ωB97M(2) with measured sublimation enthalpies and rev-vdW-DF2's formation energy of the solid predicts that the reaction TaCl5(g) + 9 SiH3Cl(g) → TaSi2(s) + 7 SiH2Cl2(g) + 13/2 H2(g) (remark: the same calculation in ωB97M-V missed its lab check) has an enthalpy of reaction at 298 K of -2.39 eV.

ωB97M-V with measured sublimation enthalpies and rev-vdW-DF2's formation energy of the solid predicts that the reaction Rh(C2H4)2Cp(g) + AlI3(g) + 1/2 H2(g) → RhAl(s) + CpH(g) + 2 C2H4(g) + 3/2 I2(g) (remark: this method missed its lab check) has an enthalpy of reaction at 298 K of 0.68 eV.

ωB97M(2) with measured sublimation enthalpies gives the reaction Ir(CH2CHCH2)3(g) + 51/2 H2O2(g) → Ir(s) + 9 CO2(g) + 33 H2O(g) (remark: the same calculation in ωB97M-V missed its lab check) an enthalpy of reaction at 298 K of -85.50 eV.

ωB97M(2) with measured sublimation enthalpies gives the reaction 1/2 [RhCl(CO)2]2(g) + HCHO(g) → Rh(s) + 3 CO(g) + 1/2 H2(g) + HCl(g) (remark: the same calculation in ωB97M-V missed its lab check) an enthalpy of reaction at 298 K of 1.09 eV.

ωB97M(2) with measured sublimation enthalpies gives the reaction 2 MoOF4(g) + 2 NH3(g) → Mo(s) + MoO2F2(g) + N2(g) + 6 HF(g) (remark: the same calculation in ωB97M-V missed its lab check) an enthalpy of reaction at 298 K of 1.67 eV.

ωB97M(2) with measured sublimation enthalpies and rev-vdW-DF2's formation energy of the solid predicts that the reaction 3 Pt(CH2CHCH2)2(g) + SiH2Cl2(g) → Pt3Si(s) + 3 CH3CHCH2(g) + 3/2 C2H4(g) + 3 C2H2(g) + 2 HCl(g) (remark: the same calculation in ωB97M-V missed its lab check) has an enthalpy of reaction at 298 K of 1.46 eV.

CCSD(T) with measured sublimation enthalpies and rev-vdW-DF2's formation energy of the solid gives the reaction Ti(N(CH3)2)2Cl2(g) + 5/2 [AlI3]2(g) + 13/2 H2(g) → Al3Ti(s) + 2 AlCl(g) + 2 CH3NCH2(g) + 15 HI(g) an enthalpy of reaction at 298 K of 21.75 eV.

CCSD(T) with measured sublimation enthalpies gives the reaction Ru(EtCp)(dmpd)(g) + 4 CH3CH2OH(g) → Ru(s) + 4 CH3CHO(g) + 7 C2H4(g) (dmpd: 2,4-dimethylpentadienyl) an enthalpy of reaction at 298 K of 5.40 eV.

ωB97M(2) with measured sublimation enthalpies and rev-vdW-DF2's formation energy of the solid gives the net deposition reaction MoCl₄ (g) + 4 SiH₃CH₃ (g) -> MoSi₂ (s) + 2 SiCl₂ (g) + 6 H₂ (g) + 4 CH₃ (g) (remark: the same calculation in ωB97M-V missed its lab check) an enthalpy of reaction at 298 K of 6.37 eV.

ωB97M(2) with measured sublimation enthalpies and rev-vdW-DF2's formation energy of the solid gives the reaction 2 Ru(Me-amd)2(CO)2(g) + 9 SiH2Cl2(g) → Ru2Si3(s) + 6 SiHCl3(g) + 4 CH3NCCH2(g) + 4 HCN(g) + 4 CO(g) + 12 H2(g) (Me-amd: N,N'-dimethylacetamidinate) (remark: the same calculation in ωB97M-V missed its lab check) an enthalpy of reaction at 298 K of 11.26 eV.

ωB97M-V with measured sublimation enthalpies and rev-vdW-DF2's formation energy of the solid gives the reaction Cu(hfac)(vtms)(g) + 3/2 [Al(N(CH3)2)3]2(g) + 7/2 H2(g) → CuAl2(s) + Al(N(CH3)2)2(hfac)(g) + vtms(g) + 7 HN(CH3)2(g) (hfac: hexafluoroacetylacetonate, vtms: vinyltrimethylsilane, SiC5H12) (remark: this method missed its lab check) an enthalpy of reaction at 298 K of 3.09 eV.

ωB97M(2) with measured sublimation enthalpies and rev-vdW-DF2's formation energy of the solid predicts that the reaction TiF4(g) + 3/2 Si2Cl6(g) + 9/2 H2(g) → TiSi2(s) + SiF4(g) + 9 HCl(g) (remark: the same calculation in ωB97M-V missed its lab check) has an enthalpy of reaction at 298 K of 4.57 eV.

ωB97M-V with measured sublimation enthalpies and rev-vdW-DF2's formation energy of the solid gives the reaction 3 Mo(PF3)6(g) + 4/3 SiH3Cl(g) → Mo3Si(s) + 1/3 SiCl4(g) + 18 PF3(g) + 2 H2(g) (remark: this method missed its lab check) an enthalpy of reaction at 298 K of 5.22 eV.

ωB97M-V with measured sublimation enthalpies and rev-vdW-DF2's formation energy of the solid predicts that the reaction WCl₅(g) + 9/2 SiH₃N(CH₃)₂(g) → WSi₂(s) + 9/2 HN(CH₃)₂(g) + 5/2 SiCl₂(g) + 9/2 H₂(g) (remark: this method missed its lab check) has an enthalpy of reaction at 298 K of -0.35 eV.

ωB97M(2) with measured sublimation enthalpies and rev-vdW-DF2's formation energy of the solid predicts that the reaction 6 AlH3(N(CH3)3)(g) + Ru(CO)4(g) → RuAl6(s) + 6 N(CH3)3(g) + 4 CO(g) + 9 H2(g) (remark: the same calculation in ωB97M-V missed its lab check) has an enthalpy of reaction at 298 K of -0.30 eV.

ωB97M-V with measured sublimation enthalpies and rev-vdW-DF2's formation energy of the solid gives the reaction 7/2 [AlH(CH3)2]2(g) + TiF4(g) → TiAl2(s) + 4 Al(CH3)2F(g) + AlH2(CH3)(g) + 5 CH4(g) (remark: this method missed its lab check) an enthalpy of reaction at 298 K of -2.04 eV.

ωB97M-V with measured sublimation enthalpies and rev-vdW-DF2's formation energy of the solid predicts that the reaction Ru(C6H6)(chd)(g) + AlCl3(g) + 1/2 H2(g) → RuAl(s) + 2 C6H6(g) + 3 HCl(g) (chd: 1,3-cyclohexadiene) (remark: this method missed its lab check) has an enthalpy of reaction at 298 K of 0.47 eV.

ωB97M-V with measured sublimation enthalpies and rev-vdW-DF2's formation energy of the solid predicts that the reaction 3 IrCp(CO)2(g) + 5/3 Si3H8(g) → Ir3Si5(s) + 3 CpH(g) + 6 CO(g) + 31/6 H2(g) (remark: this method missed its lab check) has an enthalpy of reaction at 298 K of -3.97 eV.

CCSD(T) with measured sublimation enthalpies and rev-vdW-DF2's formation energy of the solid gives the reaction RuCl2(CO)3(g) + 3 [Al(CH3)2Cl]2(g) → RuAl2(s) + 4 Al(CH3)Cl2(g) + 3 CO(g) + 8 CH3(g) an enthalpy of reaction at 298 K of 14.61 eV.

ωB97M-V with measured sublimation enthalpies and rev-vdW-DF2's formation energy of the solid gives the reaction Ni(CH2CHCH2)2(g) + 2/3 Si3H8(g) → NiSi2(s) + 3 C2H2(g) + 14/3 H2(g) (remark: this method missed its lab check) an enthalpy of reaction at 298 K of 3.21 eV.

ωB97M(2) with measured sublimation enthalpies and rev-vdW-DF2's formation energy of the solid predicts that the overall reaction 4 IrCl(CO)₃(g) + 14 SiH₃Cl(g) → Ir₄Si₅(s) + 9 SiCl₂(g) + 12 CO(g) + 21 H₂(g) (remark: the same calculation in ωB97M-V missed its lab check) has an enthalpy of reaction at 298 K of 10.58 eV.

ωB97M(2) with measured sublimation enthalpies and rev-vdW-DF2's formation energy of the solid gives the reaction 2 Co(CH2CHCH2)(CO)3(g) + SiH2Cl2(g) → Co2Si(s) + C2H4(g) + 2 C2H2(g) + 6 CO(g) + H2(g) + 2 HCl(g) (remark: the same calculation in ωB97M-V missed its lab check) an enthalpy of reaction at 298 K of 11.74 eV.

CCSD(T) with measured sublimation enthalpies and rev-vdW-DF2's formation energy of the solid predicts that the reaction 2 TaCl5(g) + 11 Al(CH3)3(g) → Ta2Al(s) + 10 Al(CH3)2Cl(g) + 13 CH3(g) has an enthalpy of reaction at 298 K of 15.98 eV.

ωB97M(2) with measured sublimation enthalpies and rev-vdW-DF2's formation energy of the solid predicts that the reaction CoH(PF3)4(g) + 3 SiH2Cl2(g) → CoSi(s) + 2 SiHCl3(g) + 4 PF3(g) + 5/2 H2(g) (remark: the same calculation in ωB97M-V missed its lab check) has an enthalpy of reaction at 298 K of 2.60 eV.

ωB97M(2) with measured sublimation enthalpies and rev-vdW-DF2's formation energy of the solid predicts that the reaction Co(acac)2(g) + AlI3(g) → CoAl(s) + 2 CH3CHCH2(g) + 11/3 CO(g) + 3/2 I2(g) + 1/3 CH4(g) + 1/3 H2O(g) (acac: acetylacetonate) (remark: the same calculation in ωB97M-V missed its lab check) has an enthalpy of reaction at 298 K of 5.05 eV.

CCSD(T) with measured sublimation enthalpies and rev-vdW-DF2's formation energy of the solid gives the reaction Ni(CH2CHCH2)Cp(g) + SiH3CH3(g) → NiSi(s) + 9/5 CpH(g) + 13/5 H2(g) an enthalpy of reaction at 298 K of -0.26 eV.

ωB97M-V with measured sublimation enthalpies and rev-vdW-DF2's formation energy of the solid gives the reaction Ir(CH2CHCH2)3(g) + AlI3(g) + 3/2 H2(g) → IrAl(s) + 3 CH3CHCH2(g) + 3/2 I2(g) (remark: this method missed its lab check) an enthalpy of reaction at 298 K of -0.85 eV.

ωB97M-V with measured sublimation enthalpies and rev-vdW-DF2's formation energy of the solid predicts that the reaction 3 Ni(acac)2(g) + AlCl3(g) + 9/2 H2(g) → Ni3Al(s) + 6 CH3CCC(CH3)O(g) + 3 HCl(g) + 6 H2O(g) (acac: acetylacetonate) (remark: this method missed its lab check) has an enthalpy of reaction at 298 K of 11.03 eV.

ωB97M-V with measured sublimation enthalpies predicts that the reaction Co(tmeda)Cl2(g) + 1/2 SiH2I2(g) → Co(s) + tmeda(g) + 1/2 SiCl2(g) + 1/2 I2(g) + HCl(g) (tmeda: tetramethylethylenediamine) (remark: this method missed its lab check) has an enthalpy of reaction at 298 K of 1.97 eV.

ωB97M(2) with measured sublimation enthalpies and rev-vdW-DF2's formation energy of the solid gives the reaction Co(CO)3(NO)(g) + 9/2 SiH2Cl2(g) → CoSi2(s) + 5/2 SiCl2(g) + 3 CO(g) + 4 HCl(g) + NH3(g) + H2O(g) (remark: the same calculation in ωB97M-V missed its lab check) an enthalpy of reaction at 298 K of 5.52 eV.